Formula & System & Functional & Remark & Interatomic O-Ga distance in the activated complex (bond made by the reaction) [angstrom] & Interatomic H-Cl distance in the activated complex (bond made by the reaction) [angstrom] & H-O separation at the saddle point (bond broken in the reaction) [angstrom] & Lower bound on the magnitude of the transition-state imaginary frequency [1/cm] \\
\hline
GaN(0001):Cl (3 Cl per 4 top Ga) & ligand transfer Cl* + Hhfac → hfac* + HCl, which hands hfac to a top Ga atom (originally bonded to 3 N and 2 Cl), 1.05 nm² slab cell & r2SCAN+rVV10 & the polar slab has an unscreened field & 1.99 & 1.32 & 1.98 & 349 \\